orthorhombic ordered Mo₀.₂₅W₀.₇₅ [Immm, no. 71]
functional: PBEsol
remark: without LO-TO splitting
highest-frequency Γ mode without LO–TO splitting: 253 1/cm